Simulation summary

Q: What does GGA-PBE give for Pb2SeS (P4/mmm)?
A: The mass density is 7.606 g/cc, the nearest-neighbor distance averaged over all atoms is 3.061 angstrom, the average nearest-neighbor distance around Se (CN = 6) is 3.061 angstrom and the average nearest-neighbor distance around S (CN = 6) is 3.061 angstrom.

Q: What does GGA-PBE give for Rb₄MoSe₂S₂ (Cmm2, no. 35)?
A: The mass density is 3.340 g/cc, the nearest-neighbor distance averaged over all atoms is 2.843 angstrom, the cell parameter a is 9.680 angstrom, the lattice parameter b is 9.824 angstrom, the c is 6.900 angstrom and the average distance between each S atom and its closest neighbour is 2.300 angstrom.

Task: estimate the GGA-PBEsol result for Cu₃AlIn₂O₆ (C2/m, no. 12).
Answer: mass density 6.109 g/cc, nearest-neighbor distance averaged over all atoms 1.895 angstrom, cell parameter a 5.463 angstrom, lattice parameter b 9.482 angstrom, c 5.992 angstrom and β (conventional cell) 108.0 °

Task: estimate the r²SCAN result for La₂B₄O₈BrCl (P1, no. 1).
Answer: mass density 4.239 g/cc, nearest-neighbor distance averaged over all atoms 1.679 angstrom, cell parameter a 4.242 angstrom, lattice parameter b 6.640 angstrom, c 8.334 angstrom and average distance between each Cl atom and its closest neighbour 2.932 angstrom